DFT results

ZrSnO4 [I-4m2] by HSE06 hybrid DFT => cell volume per atom 14.0 A^3/atom
Fe3B4 [Immm, No. 71] by PET-OMat-S (machine-learned potential) => cell volume per atom 7.6 A^3/atom
Ca2AgCu2 [C2/c, No. 15] by r2SCAN meta-GGA => cell volume per atom 21.2 A^3/atom
Mg2HgHf3Ti3Ag3 [Cmm2] by DFT (PBEsol) => cell volume per atom 18.7 A^3/atom